DFT results

r2SCAN meta-GGA gives Sr2CaPtO6 [P21/c] a volume scaling exponent of the magnetic moment of 0.04 and a K of 123 GPa. r2SCAN+rVV10 predicts that half-Heusler YbPtBi has a volume scaling exponent of the magnetic moment of -0.78 and a K of 88.9 GPa. r2SCAN meta-GGA predicts that MoFeAl [I4mm, #107] has a volume scaling exponent of the magnetic moment of 2.12 and a K of 172 GPa. r2SCAN meta-GGA predicts that La6PdCu [I4/mmm] has a volume scaling exponent of the magnetic moment of 0.94 and a K of 36.9 GPa.